Compound & System & Method & Result \\
\hline
second transition state in the aqueous cleavage of the Si-Sb bond of SiF3-SbH2 (a cluster model of antimony-doped silicon) by water & 3 further explicit waters, in pure water, associative path; at this point: Si-Sb breaks & B3LYP-D4/C-PCM & Si–Sb distance to the leaving group 3.416 Å; unsigned wavenumber of the imaginary mode 95 cm-1 \\
first intermediate in the aqueous cleavage of the Si-Sb bond of Si(OH)3-SbH2 (a cluster model of antimony-doped silicon) by F⁻ & 3 further explicit waters, etchant at 1 mol/L, associative path; at this point: adduct & B3LYP-D4/C-PCM & Si–Sb distance to the leaving group 3.016 Å; new-bond length d(Si–F) 1.678 Å; angle between the newly bound group and the leaving group at the reaction center 179 ° \\